Computed values

r2SCAN+rVV10 predicts that the reaction O-H* + Cu(hfac)2 → O-Cu(hfac)* + Hhfac (first ligand exchange) on α-cristobalite SiO2(101) with 4.9 single Si-OH groups per nm² (1.63 nm² surface cell) (remark: crowded by its periodic images; the saddle may be that of another motion) has a zero-point vibrational energy (ZPVE) correction to the barrier height, measured from the adsorbed state of 0.01 eV and a ZPE(TS) − ZPE(separated reactants) of 0.01 eV.
r2SCAN+rVV10 gives the reaction O-TiF3* + H2O → O-TiF2(OH)* + HF (co-reactant's ligand exchange; following O-H* + TiF4 → O-TiF3* + HF; the grafted Ti is bonded to one O and one OH of the surface) on hydroxylated TiO2 (anatase) (001), 4.7 terminal OH/nm^2 (1.28 nm² surface cell) a zero-point vibrational energy (ZPVE) correction to the barrier height, measured from the adsorbed state of -0.06 eV, a ZPE(TS) − ZPE(separated reactants) of 0.05 eV, a ΔZPE_ads before reaction of 0.11 eV and a ZPE correction to the reaction energy, separated reactants → separated products of -0.01 eV.
r2SCAN+rVV10 gives the reaction Si-H* + Al(OiPr)3 → Si-Al(OiPr)2* + iPrOH (ligand exchange on a hydrogen-ended surface) on hydrogen-passivated Si(100)-2×1 surface with one H bonded to each dimer Si atom (1.18 nm² supercell) (remark: crowded by its periodic images) a ΔZPE (adsorbed reactants → transition state) of -0.07 eV and a ΔZPE (separated reactants → transition state) of -0.07 eV.
r2SCAN+rVV10 gives the reaction Ge-H* + InMe3 → Ge-InMe2* + CH4 (ligand exchange on a hydrogen-ended surface) on H-capped Ge(111) surface, one H per top-layer Ge atom (1.25 nm² surface cell) a zero-point vibrational energy (ZPVE) correction to the barrier height, measured from the adsorbed state of -0.01 eV, a ZPE(TS) − ZPE(separated reactants) of 0.01 eV, a ΔZPE_ads before reaction of 0.02 eV and a ZPE correction to the reaction energy, separated reactants → separated products of 0.10 eV.